Calculated properties

- GaAl3B2N6 (P1): PET-MAD-S 1.6+D3(BJ) (machine-learned potential) bulk elastic modulus 251 GPa
- CdI2-type HfSe2: MACE-MPA-0+D3(BJ) (machine-learned potential) bulk elastic modulus 31 GPa
- GaTlSSe (P3m1): MACE-MPA-0+D3(BJ) (machine-learned potential) bulk elastic modulus 29 GPa
- Zn5HgS6 (P3m1): PET-OMat-S (machine-learned potential) bulk elastic modulus 65 GPa